## CaCu₂O₄ in Pmna, no. 53, point defect P_O (site 1 of 2), 1 out of 16
r²SCAN results
calculated widest gap near the Fermi level: 0.573 eV
calculated gap between filled and empty levels: 0.573 eV

## P₃W₂(100) slab in C2/m, no. 12, d_slab = 10.4 Å
vdW-DF results
calculated band gap: 0.00 eV

## RuTaZr, (110)-oriented film, thickness ≈ 11 Å, Fe substituted for the outermost Ru
GGA-PBEsol results
work function: 3.98 eV

## Ag₃Au₅In₆Sn₂ in Pmm2, no. 25, point defect V_In⁰ (site 2 of 4), cell size N_atoms = 32
HSE12s results
density of states within about 0.4 eV of the Fermi level: 0.303 states/eV per atom

## KNaHg2Br6 in R-3
HSE results
formation energy: -1.09 eV/atom

## GeO₁₄Sc₄Si₃ in P1, no. 1
r²SCAN results
formation energy: -3.30 eV/atom

## Cr₂N₄NbTi in P1, no. 1, point defect C_N (site 5 of 8), 1 out of 16
r²SCAN results
density of states within about 0.4 eV of the Fermi level: 0.277 states/eV per atom
spin polarisation near the Fermi level: -1.44 %
net spin moment of the cell: 0.130 μB
largest spin moment on one atom: 2.578 μB

## Cd₂MgSe₂Te in P3m1, no. 156, point defect Teᵢ⁰, cell size N_atoms = 24
r²SCAN results
largest shift of a host atom: 1.424 Å

## Mo₃Ta₅(110) slab in P4/mmm, no. 123, d_slab = 4.5 Å
GGA-PBEsol results
surface energy: 2.90 J/m2

## ScNi5 in Cmmm
r²SCAN results
net magnetic moment: 0.29 μB/atom

## AuGa in Pnma, no. 62, point defect Pb_Ga, 1 out of 16
r²SCAN results
density of states within about 0.4 eV of the Fermi level: 0.271 states/eV per atom

## B₂CRh₂Tb in I4/mmm, no. 139
PET-OMat-S (machine-learned potential) results
volume: 12.4 Å³/atom

## GaMg₁₄Mn in P-6m2, no. 187, point defect Mn_Mg⁰ (next to 2 Ga and 10 Mg), cell size N_atoms = 48
GGA-PBEsol results
density of states within about 0.4 eV of the Fermi level: 0.481 states/eV per atom
spin polarisation near the Fermi level: -27.79 %
net spin moment of the cell: 14.52 μB
largest spin moment on one atom: 3.860 μB

## Co₇Fe₆Mn in P2/m, no. 10, point defect Ag_Fe (site 1 of 3), dopant: Ag, 8.33%
r²SCAN results
density of states within about 0.4 eV of the Fermi level: 0.541 states/eV per atom
spin polarisation near the Fermi level: -51.74 %
net spin moment of the cell: 62.69 μB
largest spin moment on one atom: 3.288 μB

## Al₁₃Mg₃ in Amm2, no. 38, point defect Cd_Mg (next to 10 Al and 2 Mg), 1 out of 6
r2SCAN+rVV10 results
density of states within about 0.4 eV of the Fermi level: 0.323 states/eV per atom

## PtS₄Se₂Ta₂ in C2/m, no. 12
r2SCAN+D3(BJ) results
density of states within about 0.2 eV of the Fermi level: 0.154 states/eV per atom